{"compound": "amorphous InGaZnO4 with 6.9 OH per nm²", "system": "reaction O-H* + O-SiMe2(NMe2)* → (O)2SiMe2* + HNMe2 (later ligand exchange; following O-H* + SiMe2(NMe2)2 → O-SiMe2(NMe2)* + HNMe2; the grafted Si is bonded to one O of the surface), 1.16 nm² cell", "method": "rev-vdW-DF2//r²SCAN+rVV10", "remark": "not checked against measurements; one patch of a glass that a learned potential made", "energy change of reaction to the separated products at the most favorable site identified [eV]": 0.25}
{"compound": "the reaction Ti(NH2)Cl2* → Ti(HCl)(NH)Cl* on N/Ti-terminated TiN(100)", "method": "optB88-vdW//rev-vdW-DF2", "remark": "this method puts whole depositions too far uphill", "ΔrE for separately adsorbed species [eV]": 2.49}
{"compound": "the reaction SiHN(C(CH3)(NCH3))(CH3)* → Me-amd* + SiH* on Rh(111)", "system": "Me-amd: N,N'-dimethylacetamidinate", "method": "optB88-vdW//rev-vdW-DF2", "remark": "not checked against measurements", "ΔrE for separately adsorbed species [eV]": -0.10}
{"compound": "reaction Ru(cymene)* + O* → Ru(cyclo[C(CH(CH3)2)CHCHC(CH2)CHCH])* + OH* on Ru(0001)", "system": "cymene: p-cymene", "method": "optB88-vdW//rev-vdW-DF2", "remark": "this method puts whole depositions too far uphill", "ΔrE for separately adsorbed species [eV]": 0.50}
{"compound": "pristine Mo(110)", "system": "reaction MoO2Cl2 → MoO2Cl* + Cl* at a full inhibitor layer of 1-hexyne (bound by BuCCH → C6H9* + ½ H2; 5.9 per nm²), 1.54 nm² cell", "method": "optB88-vdW//r²SCAN+rVV10", "remark": "not checked against measurements; the inhibitors move aside, over an unknown barrier", "ΔEr for forming the adsorbed products from the non-interacting reactants [eV]": 0.19}
{"compound": "chlorine-functionalized SiO2(101) in the α-cristobalite phase with 4.9 Cl per nm²", "system": "reaction SiMe3(NMe2) → SiMe3* + NMe2* (opening one of the surface's Si-O bonds; SiMe3(NMe2) = (dimethylamino)trimethylsilane), 1.63 nm² cell", "method": "ωB97M-V//r²SCAN+rVV10", "remark": "not checked against measurements", "ΔEr for forming the adsorbed products from the non-interacting reactants [eV]": 1.77}
{"compound": "otherwise H-covered Si(001)-2×1", "system": "reaction BH2* + H* → BH* + H2(g) (elimination from an adsorbed fragment; the group's H leaves with the other site's H) at the two atoms of one dimer (Si-BH2 and Si-H), 2.36 nm² cell", "method": "HSE06-D3(BJ)//r²SCAN+rVV10", "remark": "not checked against measurements; the path's product lies well above the lowest", "overall reaction energy, products separated [eV]": 2.28, "ΔE_rxn (adsorbed products, before desorption) [eV]": 2.22, "energy cost of desorbing the gaseous product from the surface [eV]": 0.06}
{"compound": "amorphous-phase HfO2", "system": "reaction Hf-O + HF → Hf-F + H-O of one molecule with one Hf-O bond, lowest found in a search over such bonds", "method": "PBE0-D3(BJ) on r²SCAN+rVV10 geometries", "remark": "the same calculation in r2SCAN+rVV10 missed its lab check on reaction energies; a learned potential made the glass; the search is unsure in glasses with a metal; the attacked bond doesn't fully break", "reaction energy relative to the gas-phase molecule and the pristine glass (negative = exothermic) [eV]": -1.54}